* single Pt adatom at a square-microfacet (A-type) step on the Ru(0001) surface: GGA-PBEsol adsorption energy difference between the foot of the step and the terrace (step minus terrace, negative if the step is favored) -1.244 eV
* two-layer PtSSe on HfS2 heterostructure in the AbC CaB stacking, with S-Pt-Se sequence from the bottom in the top layer, stacking listed bottom to top, anions in uppercase, layers strained to a common in-plane lattice constant: rev-vdW-DF2 (remark: not checked against measurements) potential step ΔV (upper minus lower vacuum) 776.5 mV